Rb2MnI6 (Fm-3m) | MS1 | formation energy: -1.04 eV/atom
TaGeNi12Ga2 (I4/mmm) | MACE-MPA-0 (machine-learned potential) | formation energy: -0.31 eV/atom
Ti5Mo4Ir (P4/mmm) | r2SCAN+rVV10 | formation energy: -0.25 eV/atom
Cr2 Fe1 Pt9 (P4/mmm) | HSE06 hybrid DFT | formation energy: -0.41 eV/atom
Ba1 Pb2 Te4 Tl2 (C2/m) | DFT (PBEsol) | formation energy: -0.54 eV/atom
YPt3B2 (P6/mmm) | r2SCAN meta-GGA | formation energy: -0.62 eV/atom
Pt3 Se7 Te1 Zr1 (P3m1) | rev-vdW-DF2 | formation energy: -0.61 eV/atom
Fe1 Ga2 (P4/mmm) | optB88-vdW (remark: not the ground state; doubtful) | formation energy: -0.11 eV/atom
Co6PdNi (Pmm2) | DFT (PBEsol) | formation energy: 0.04 eV/atom
Al3 Mg3 Ti2 (Pmmm) | DFT-LDA (remark: doubtful: it includes the strain energy of another functional's geometry) | formation energy: -0.17 eV/atom
Ga1 Si1 V2 (P6$_{3}$/mmc) | DFT (PBEsol) | formation energy: -0.03 eV/atom
Nb3Ni2Si (Fd-3m) | DFT (PBE) | formation energy: -0.40 eV/atom